DFT results

Formula & Space group & System & Theory & Remark & Result \\
\hline
cubic IrAl & Pm-3m & freestanding nanowire (growth direction [100], diameter 1.85 nm), 60 atoms per unit cell, composition Al₃₀Ir₃₀, T = 300 K, transport along the wire axis & PBEsol + non-self-consistent spin-orbit coupling on rescaled r2SCAN geometries & not checked against measurements; the k-mesh may miscount a channel & ballistic Landauer conductance at μ − E_F = -0.2 eV 23.5 G₀; ballistic Landauer conductance at μ − E_F = -0.1 eV 22.5 G₀; ballistic Landauer conductance at μ − E_F = +0.1 eV 21.1 G₀; ballistic Landauer conductance at μ − E_F = +0.2 eV 19.0 G₀ \\
Sr-doped polar orthorhombic ZrO₂ (Pca2₁) with Sr on 6.25% of cation sites and charge-compensating vacancies on 3.12% of O sites & - & (111) film, 0% biaxial strain, Zr₃₀Sr₂O₆₂ SQS cell, single domain, axis 1 = long axis, axis 3 ∥ P (fluorite reference) & r2SCAN+rVV10 & not checked against measurements & stiffness matrix element C11 339 GPa; stiffness matrix element C22 334 GPa; stiffness matrix element C33 340 GPa; stiffness matrix element C23 112 GPa; stiffness matrix element C13 108 GPa; stiffness matrix element C12 134 GPa \\